First-principles data

DFT (PBEsol) run on B2 NiAl [Pm-3m], +1.5% biaxial strain in the (001) plane finished: lowest optical phonon at the zone centre (negative if imaginary) = 295.7 cm⁻¹